Calculated properties

| Formula | Space group | System | Theory | Remark | Result | expt. |
|---|---|---|---|---|---|---|
| WV3C4 | Amm2 | - | HSE06 | - | electronic DOS in a window of about ±0.2 eV centered on the Fermi energy 0.491 states/eV per atom | - |
| VFe4AlSi2 | R-3m | (10-10) in-plane biaxial strain of -0.75% | r2SCAN | - | atomic volume 10.6 Å³ per atom | - |
| YTi2N3 | P-3m1 | in the unit cell of YHf2N3 | HSE06 | - | calculated bandgap 0.00 eV | - |
| Ir3Cu | P4/mmm | - | HSE06 | - | electronic DOS in a window of about ±0.2 eV centered on the Fermi energy 0.545 states/eV per atom; mean magnitude of the group velocity on the Fermi surface 6.522 10⁵ m/s; Hill shear modulus 167.1 GPa; E_Hill 422.1 GPa; elastic stiffness c11 597.8 GPa; elastic stiffness c12 145.7 GPa | - |
| ordered La2S2Te0.5Se0.5 | C2/m | - | HISS | - | hole effective mass (harmonic mean over directions) 1.702 m_0; Hill shear modulus 16.67 GPa; E_Hill 44.96 GPa; Γ-point frequency of the computational cell's topmost phonon branch 299.1 cm^-1; Poisson's ratio ν_H in the Hill approximation 0.348; aggregate compressional wave velocity V_P 4.097 km/s | - |
| ordered Ba0.5Ca0.5IrGe3 | Amm2 | pressure: 12 GPa | HSEsol+SOC | - | atomic volume 18.0 Å³ per atom | - |
| InGeGaTe3 | I4mm | (100) in-plane biaxial strain of +1% | LDA | - | atomic volume 26.8 Å³ per atom | - |
| Ti6In2C | P4/mmm | - | MACE-MPA-0 (machine-learned potential) | - | bulk modulus K 107 GPa | - |
| Ti2Rh2Co3Ni | Fmmm | +1.2% axial strain in the [001] direction | PBEsol | - | min. optical phonon freq. at Γ (imag. as negative) 107.0 cm^-1 | - |
| ordered LaSn0.25Ge0.75 | Cm | (010) in-plane biaxial strain of -2% | HSE12s | - | calculated bandgap 0.00 eV | - |
| Mg5PdAl | P4/mmm | - | PBEsol | - | electronic DOS in a window of about ±0.2 eV centered on the Fermi energy 0.335 states/eV per atom | - |
| Ag2AlBTe4 | I-4 | - | r2SCAN | - | mean clamped-ion dielectric constant 8.849; direction-averaged n(0) 2.975 | - |
| Ca5MgLa4 | P2/m | - | PBEsol | doubtful: the cell and its end members may not have kept one structure | alloy formation enthalpy from the R-3m parent compounds Ca3La2 and Mg3La2 -1.624 meV atom⁻¹ | - |
| Pt7Ni2 | P-31m | pressure: 7.5 GPa | r2SCAN | - | magnetization M 0.44 Bohr magnetons per atom | - |
| Heusler ScCo2Sn | - | pressure: 15 GPa | PBEsol | - | magnetization M 0.25 Bohr magnetons per atom | ScCo2Sn (Fm-3m) at ambient pressure: saturation moment per atom 0.255 μB (at 4.2 or 5 K) |
| PbGeO4 | Pnc2 | - | r2SCAN | doubtful | hole effective mass (harmonic mean over directions) 2.417 m_0 | - |
| fluorite-type strontium difluoride | - | - | HLE17 | - | calculated bandgap 9.02 eV | - |
| ordered Cd0.5Hg0.25Zn0.25Te | Amm2 | - | r2SCAN+rVV10 | - | calculated direct gap E_g,dir 0.656 eV | - |
| AlB2P3 | P3m1 | +0.75% axial strain in the [0001] direction | HSE06 | - | calculated direct gap E_g,dir 2.227 eV; E(ε) − E(0) 0.800 meV atom⁻¹; σ_uniaxial (tensile > 0) 2.420 GPa | - |
| ordered Ga0.2In0.8P0.4As0.6 | Imm2 | (001) in-plane biaxial strain of +1% | PBEsol | without LO-TO splitting | highest optical phonon frequency at Γ 315 cm^-1 | - |
| Nb3IrNi2 | P4/mmm | - | PET-OMat-S (machine-learned potential) | - | bulk modulus K 199 GPa | - |
| CaY3 | P-6m2 | - | r2SCAN | - | product of resistivity and electron mean free path in the ab plane 31.03 10⁻¹⁶ Ω m²; product of resistivity and electron mean free path along the c direction 74.04 10⁻¹⁶ Ω m² | - |
| TaTiFe4 | F-43m | - | r2SCAN | doubtful | E_f -0.15 eV/atom | - |
| Ta2HfW5 | P-4m2 | - | PBEsol | without LO-TO splitting | highest optical phonon frequency at Γ 201 cm^-1 | - |